Within r2SCAN on HSE06 geometries, C on the O site in α-Al₂O₃ (space group No. 167) (charge +1, spin 1/2, about C1 symmetry, nucleus: O with 1 C at 1.56 Å and 3 Al at 1.86 to 2.06 Å, 1.56 Å from the atom with the most spin) (remark: this charge is never the stable one; in a test radical the isotropic part was over 25% off the all-electron value) is found to have a ¹⁷O A_iso of -10.9 MHz and a ¹⁷O dipolar hyperfine coupling T (A∥ = a_iso + 2T) of -5.85 MHz.